Crystal, Symmetry, Theory, Theoretical band gap Eg [eV]
K3GaBr4, Pm-3m, DFT-HSE06, 3.22